Simulation summary

The (010) surface of TiWGa6 (space group C2/m) (7.6 Å film) was studied in PET-MAD-S 1.6 (machine-learned potential), where its surface energy equals 1.47 J/m².

a (010)-oriented InGaAlP3 surface (space group Cm) (7.9 Å slab) was studied in GGA-PBE (remark: doubtful: it includes the strain energy of another functional's geometry), where its surface energy equals 0.71 J/m².

Within GGA-PBEsol, a (110)-oriented Ni2CuZn3 surface (space group P4/mmm) (3.8 Å slab) is found to have a surface energy of 1.68 J/m².

a (11-20)-oriented ScAlSb2 surface (space group R3m) (8.9 Å slab) was studied in PET-OMAD-S (machine-learned potential) (remark: doubtful: the cells may differ in a second way, such as a distortion that only some of them made, so their differences needn't come from the stated change), where its surface energy equals 0.32 J/m².

The (100) surface of HfZrO4 (space group I-4m2) (6.0 Å film) was studied in GGA-PBEsol, where its surface energy equals 1.04 J/m².

a (110)-oriented RuCoSi2 surface (space group P4/mmm) (8.2 Å slab) was studied in PET-MAD-S 1.6 (machine-learned potential), where its surface energy equals 1.28 J/m².

The (100) surface of Mn2RuPtP2 (space group Pmn21) (3.6 Å film) was studied in r²SCAN (remark: doubtful: it includes the strain energy of another functional's geometry), where its surface energy equals 1.52 J/m².

Within PET-MAD-S 1.6 (machine-learned potential), a (010)-oriented ordered In0.4Ga0.6P surface (space group Cm) (8.0 Å slab) is found to have a surface energy of 0.76 J/m².

Within MEAM (force field), a (111)-oriented L12 Cu3Pt surface (4.2 Å slab) is found to have a surface energy of 1.37 J/m².

a (11-20)-oriented Ag2GaSn surface (space group P-6m2) (6.5 Å slab) was studied in GGA-PBEsol (remark: doubtful: it includes the strain energy of another functional's geometry), where its surface energy equals 0.60 J/m².

a (110)-oriented B2 AuZn surface (space group Pm-3m) (13.5 Å slab) was studied in GGA-PBE, where its surface energy equals 0.74 J/m².

a (111)-oriented L12 MnNi3 surface (8.1 Å slab) was studied in GGA-PBE (remark: doubtful: it includes the strain energy of another functional's geometry), where its surface energy equals 2.02 J/m².

a (100)-oriented InAl2P3 surface (space group Cmc21) (6.0 Å slab) was studied in MACE-MPA-0 (machine-learned potential), where its surface energy equals 0.72 J/m².

a (100)-oriented GaAl2AsSb2 surface (space group Imm2) (4.2 Å slab) was studied in MACE-MPA-0 (machine-learned potential), where its surface energy equals 0.45 J/m².

a (001)-oriented VO2 surface (space group Pnma) (8.4 Å slab) was studied in GGA-PBEsol, where its surface energy equals 1.09 J/m².

a (11-20)-oriented FeCoSi4 surface (space group R-3m) (5.7 Å slab) was studied in GGA-PBEsol (remark: doubtful: it includes the strain energy of another functional's geometry), where its surface energy equals 1.84 J/m².

a (001)-oriented Ru2Ir surface (space group C2/m) (12.5 Å slab) was studied in vdW-DF-cx (remark: doubtful: it includes the strain energy of another functional's geometry), where its surface energy equals 3.84 J/m².

Within PET-OMat-S (machine-learned potential), the (11-20) surface of K2PdC2 (space group P-3m1) (10.4 Å film) is found to have a surface energy of 0.29 J/m².

a (11-20)-oriented SnHfGe2 surface (space group R3m) (4.3 Å slab) was studied in PET-OMat-S (machine-learned potential) (remark: doubtful: the cells may differ in a second way, such as a distortion that only some of them made, so their differences needn't come from the stated change), where its surface energy equals 0.47 J/m².

Within PET-OMat-S (machine-learned potential), a (101)-oriented ThCr2Si2-type LaCo2P2 surface (space group I4/mmm) (7.1 Å slab) is found to have a surface energy of 1.15 J/m².

Within MEAM (force field), a (10-10)-oriented L11 PtCu surface (space group R-3m) (5.5 Å slab) is found to have a surface energy of 1.75 J/m².

Within r²SCAN, a (100)-oriented V3B2 surface (space group P4/mbm) (11.4 Å slab) is found to have a surface energy of 4.16 J/m².

a (001)-oriented Ni3Al4 surface (space group C2/m) (13.5 Å slab) was studied in vdW-DF-cx (remark: doubtful: it includes the strain energy of another functional's geometry), where its surface energy equals 1.85 J/m².

The (11-20) surface of InAl2N3 (space group P3m1) (8.1 Å film) was studied in PET-OMat-S (machine-learned potential), where its surface energy equals 1.54 J/m².

a (11-20)-oriented ordered Mg0.5Cd0.5Te surface (space group R3m) (7.0 Å slab) was studied in CHGNet 0.3.0 (machine-learned potential), where its surface energy equals 0.15 J/m².

a (010)-oriented NbWSi4 surface (space group P21/m) (6.9 Å slab) was studied in PET-MAD-S 1.6 (machine-learned potential), where its surface energy equals 2.20 J/m².

Within EAM (force field), the (010) surface of TaW2Mo2 (space group Fmm2) (9.1 Å film) is found to have a surface energy of 2.29 J/m².

The (001) surface of MoAl12 (space group Im-3) (7.5 Å film) was studied in DFT-LDA (remark: doubtful: it includes the strain energy of another functional's geometry), where its surface energy equals 1.39 J/m².

Within MACE-MPA-0 (machine-learned potential), a (110)-oriented B2 ScAg surface (space group Pm-3m) (7.2 Å slab) is found to have a surface energy of 1.08 J/m².

Within MS2, a (110)-oriented zinc-blende CdSe surface (space group F-43m) (12.9 Å slab) (remark: doubtful: it includes the strain energy of another functional's geometry) is found to have a surface energy of 0.32 J/m².

a (111)-oriented L12 LaPd3 surface (4.8 Å slab) was studied in GGA-PBEsol, where its surface energy equals 1.23 J/m².

Within MEAM (force field), a (11-20)-oriented NiCu3 surface (space group R-3m) (3.7 Å slab) is found to have a surface energy of 1.51 J/m².